DFT-r2SCAN run on tetragonal LaRhGe₃ in I4mm, (100) face, t_film = 4.4 Å finished: D(E) averaged from about 0.2 eV below to about 0.2 eV above EF = 0.641 states/eV per atom
DFT-PBEsol run on cubic TaNiSi in F4̄3m, (110) face, t_film = 7.9 Å finished: specific surface energy = 2.08 J/m²
DFT-PBE run on rock-salt NaBr in Fm-3m, neutral Br vacancy, 32-atom cell (remark: doubtful) finished: total spin moment per cell = 0.036 μ_B, maximum site-projected spin moment = 0.007 μ_B
HSE06@PBE run on cubic sodium thioantimonate, (001) face, t_film = 17.8 Å finished: ionization energy = 6.89 eV
DFT-HSE06 run on trigonal InGaSe₂ in P3̄m1, two-dimensional structure, 2-layer finished: calculated band-gap energy = 1.89 eV
DFT-PBEsol run on trigonal Nb₂CN in P3m1, (112̄0) face, t_film = 8.1 Å finished: nearest-neighbor distance averaged over all atoms = 2.001 Å, z_max − z_min of the slab's atomic positions = 6.646 Å, shortest interatomic distance d_min = 1.956 Å
PBE0@PBE run on trigonal MgCdTe₂ in P3m1, (112̄0) face, t_film = 4.6 Å finished: calculated band-gap energy = 4.06 eV
DFT (LDA) run on In3GaN4 in Pm, Mg substituting for Ga, 1 in 4 finished: energy of substitution = 0.66 eV
SCAN run on cinnabar (HgS) in P3221, (10-10) surface, 11.9 Å film finished: electron affinity χ = 4.37 eV
DFT-PBE run on AlBN2 in Cm, neutral B vacancy (site 2 of 2), under -0.5% of biaxial strain in the (001) plane (on the ordered crystal's own axes), 32-atom cell finished: total spin moment per cell = 3 μ_B
DFT-PBEsol run on cubic LaRu₄P₁₂ in Im3̄, neutral Ru-on-P antisite defect (RuP), supercell size: 34 atoms finished: D(E) averaged from about 0.4 eV below to about 0.4 eV above EF = 0.281 states/eV per atom
DFT-PBE run on orthorhombic Au₂Ag₇In₃ in Amm2 finished: E_f = 0.00 eV atom⁻¹